When titanium dioxide (anatase) (biaxially strained by -1.2% in the (001) plane) is calculated with PET-OMAD-S (machine-learned potential), the energy relative to the unstrained structure is 2.867 meV per atom and the ⟨σ_∥⟩ (tension positive) is -3.356 GPa. When alpha-tin monoxide [P4/nmm] (biaxially strained by +2.4% in the (001) plane) is calculated with PBE+D3(BJ), the energy relative to the unstrained structure is 9.236 meV per atom and the ⟨σ_∥⟩ (tension positive) is 3.631 GPa. We ran rigid-ion Morse (force field) on monoclinic Sc2GeSiO7 [Cm] ([010]–[001] shear strain: +4.5%) and found that its energy relative to the unstrained structure is 7.302 meV per atom and its σ_shear is 4.280 GPa. We ran non-SCC DFTB (tight binding) on 4H-SiC [P63mc] (+2.25% biaxial strain in the (0001) plane, other dimensions held) and found that its energy relative to the unstrained structure is 15.48 meV per atom and its ⟨σ_∥⟩ (tension positive) is 9.322 GPa. We ran GFN1-xTB (tight binding) on monoclinic ordered Sn0.25Ge0.125Si0.625 [Cm] (-2% [100] uniaxial strain) and found that its energy relative to the unstrained structure is 2.417 meV per atom and its longitudinal stress in uniaxial tension (+) or compression (−) is -1.546 GPa. We ran bond-order (force field) on Cd3SeTe2 [P3m1] (+2% uniaxial strain along [0001], other dimensions held) and found that its energy relative to the unstrained structure is 2.789 meV per atom and its longitudinal stress in uniaxial tension (+) or compression (−) is 1.373 GPa. When In2AlP2Sb [Imm2] (+2% uniaxial strain along [001], other dimensions held) is calculated with PET-MAD-S 1.6+D3(BJ) (machine-learned potential), the energy relative to the unstrained structure is 2.751 meV per atom and the longitudinal stress in uniaxial tension (+) or compression (−) is 1.685 GPa. We ran Stillinger-Weber (force field) on hexagonal ordered Hg0.5Zn0.5S [P63mc] (+2.4% [11-20] uniaxial strain) and found that its energy relative to the unstrained structure is 3.400 meV per atom and its longitudinal stress in uniaxial tension (+) or compression (−) is 2.050 GPa. We ran PET-OMat-S (machine-learned potential) on Mo7Ag [C2/m] (-1% biaxial strain in the (001) plane) and found that its energy relative to the unstrained structure is 3.662 meV per atom and its ⟨σ_∥⟩ (tension positive) is -3.698 GPa. When tetragonal ordered W0.75Mo0.25O3 [P4mm] (+2% (001) biaxial strain, out-of-plane dimension fixed) is calculated with PET-OMat-S (machine-learned potential), the energy relative to the unstrained structure is 18.32 meV per atom and the ⟨σ_∥⟩ (tension positive) is 9.899 GPa. When tetragonal SnPbSi2Ge4 [I-4] (biaxially strained by -2% in the (001) plane) is calculated with DFT (LDA), the energy relative to the unstrained structure is 7.580 meV per atom and the ⟨σ_∥⟩ (tension positive) is -2.615 GPa. We ran rev-vdW-DF2 on PdSeS [Pca21] (+2% biaxial strain in the (001) plane) and found that its energy relative to the unstrained structure is 6.266 meV per atom and its ⟨σ_∥⟩ (tension positive) is 2.169 GPa.